Computed values

| crystal | case | method | remark | solute segregation energy from its most stable site in bulk Cu to the most favourable segregation site (negative for exothermic segregation) [eV] |
|---|---|---|---|---|
| W at the Σ = 17 (410)[001] symmetric tilt boundary in face-centered cubic Cu | 1.26 solute atoms per nm² | RPBE | the same calculation in r2SCAN missed its lab check | -0.39 |